DFT results

orthorhombic C5HfTa2V2 (010) surface (space group No. 44), 6.6 Å film / MACE-MPA-0 (machine-learned potential) / γ_surf 1.86 J/m2
wurtzite indium arsenide (10-10) surface, 14.9 Å film / PET-OMAD-S (machine-learned potential) / γ_surf 0.47 J/m2; vs observed: InAs (F-43m): surface energy 0.43 J/m² (single crystal, (110) face, indentation)
monoclinic GeHfSi3Ti (100) surface (space group No. 5), 4.3 Å film / DFT-PBEsol / γ_surf 1.65 J/m2
trigonal AlN2Sc (11-20) surface (space group No. 156), 8.3 Å film / WC (remark: doubtful: it includes the strain energy of another functional's geometry) / γ_surf 1.68 J/m2
tetragonal Al5Ni4Pt (110) surface (space group No. 123), 4.1 Å film / PET-OMat-S (machine-learned potential) / γ_surf 1.49 J/m2
SiO2 (space group P21), (100) surface, 4.4 Å film / MACE-MPA-0 (machine-learned potential) / γ_surf 0.57 J/m2; vs observed: SiO2 (amorphous): mean surface energy 0.259 J/m² (296 K, surface enthalpy, dried precipitated silica gel, heat of solution calorimetry)
CdCuSe2 (space group R3m), (11-20) surface, 8.0 Å film / MACE-MPA-0 (machine-learned potential) / γ_surf 0.24 J/m2
tetragonal As2Cu2Sr (100) surface (space group No. 139), 6.2 Å film / SevenNet-0 (machine-learned potential) / γ_surf 0.59 J/m2
tetragonal AlCoPt (100) surface (space group No. 107), 4.1 Å film / DFT-PBEsol / γ_surf 2.23 J/m2
wurtzite AlN (space group P63mc), (10-10) surface, 13.5 Å film / DFT-PBEsol (remark: doubtful: it includes the strain energy of another functional's geometry) / γ_surf 2.30 J/m2
Li2BaSi (space group Pmmn), (100) surface, 4.7 Å film / MACE-MPA-0 (machine-learned potential) / γ_surf 0.45 J/m2
BrH4N phase IV (110) surface, 8.4 Å film / TPSS (remark: doubtful: it includes the strain energy of another functional's geometry) / γ_surf 0.13 J/m2
orthorhombic NbO4Ti (100) surface (space group No. 65), 6.7 Å film / optB88-vdW (remark: doubtful: it includes the strain energy of another functional's geometry) / γ_surf 0.86 J/m2
orthorhombic cobalt monoboride (CoB) (space group No. 62), (001) face, 7.8 Å film / DFT (r2SCAN) / γ_surf 3.34 J/m2
cubic cesium hexafluorosilicate (Cs2SiF6) (space group No. 225), (110) face, 6.3 Å film / vdW-DF2 / γ_surf 0.27 J/m2
SnGeO4 (space group Cmmm), (100) surface, 13.1 Å film / MACE-MPA-0 (machine-learned potential) / γ_surf 0.95 J/m2
monoclinic Pb3S2Se (100) surface (space group No. 12), 19.3 Å film / DFT-PBEsol (remark: doubtful: it includes the strain energy of another functional's geometry) / γ_surf 0.52 J/m2
γ-zirconium monohydride (101) surface, 10.9 Å film / PET-MAD-S 1.6 (machine-learned potential) / γ_surf 1.57 J/m2
wurtzite AlAs (space group P63mc), (11-20) surface, 12.0 Å film / PET-OMat-S+D3(BJ) (machine-learned potential) / γ_surf 0.89 J/m2
monoclinic copper germanium selenide (Cu2GeSe3) (space group No. 9), (010) face, 6.0 Å film / r2SCAN+rVV10 (remark: doubtful: it includes the strain energy of another functional's geometry) / γ_surf 0.50 J/m2
BN (space group F-43m), (110) surface, 7.6 Å film / PET-OMAD-S (machine-learned potential) / γ_surf 3.03 J/m2
beta-ZrSi (space group Cmcm), (010) surface, 9.9 Å film / DFT (LDA) (remark: doubtful: it includes the strain energy of another functional's geometry) / γ_surf 2.38 J/m2
BiSb (space group R3m), (11-20) surface, 6.7 Å film / PBEsol+D3(BJ) / γ_surf 0.88 J/m2
orthorhombic MoSi6W2 (001) surface (space group No. 21), 13.3 Å film / PET-OMAD-S (machine-learned potential) / γ_surf 1.89 J/m2
SnS2 (space group I-42d), (110) surface, 13.6 Å film / DFT (r2SCAN) / γ_surf 0.60 J/m2
monoclinic GaInN2 (010) surface (space group No. 8), 8.4 Å film / PET-OMAD-S (machine-learned potential) / γ_surf 1.49 J/m2
orthorhombic CrGeTe2 (001) surface (space group No. 58), 8.1 Å film / PET-OMat-S (machine-learned potential) / γ_surf 0.29 J/m2
monoclinic CsF2N2Re (001) surface (space group No. 15), 9.2 Å film / PET-MAD-S 1.6 (machine-learned potential) / γ_surf 0.12 J/m2
orthorhombic lanthanum tantalate (LaTaO4) (space group No. 36), (010) face, 22.0 Å film / DFT-PBEsol / γ_surf 0.76 J/m2
BaMn2P2 (space group I4/mmm), (101) surface, 7.2 Å film / PET-OMat-S (machine-learned potential) / γ_surf 1.07 J/m2
tetragonal bismuth oxyselenide (Bi2O2Se) (space group No. 139), (100) face, 5.9 Å film / DFT-PBE / γ_surf 0.69 J/m2
Bi2Se3 (space group Pnma), (100) surface, 17.5 Å film / PBEsol+D3 (remark: doubtful: it includes the strain energy of another functional's geometry) / γ_surf 0.38 J/m2